r2SCAN on HSE06 geometries predicts that a vacancy of In next to interstitial H in zinc-blende InP (F-43m) (charge -1, spin 1/2, about Cs symmetry, nucleus: P with 3 In at 2.56 Å, with the most spin) (remark: the isotropic part lacks core polarization) has a ³¹P Fermi contact hyperfine constant of 351 MHz and a b(³¹P) (A∥ = a + 2b) of 221 MHz.

r2SCAN on HSE06 geometries gives a H–Cd defect pair (Hᵢ–Cd_Ga) in zinc-blende GaP (F-43m, No. 216) (charge -1, spin 1/2, about C3v symmetry, nucleus: P with 1 H at 1.51 Å, 3 Ga at 2.35 to 2.36 Å and 1 Cd at 2.68 Å, 1.51 Å from the atom with the most spin) (remark: this charge is never the stable one; the isotropic part lacks core polarization) a ³¹P Fermi contact hyperfine constant of -64.2 MHz and a b(³¹P) (A∥ = a + 2b) of 10.7 MHz.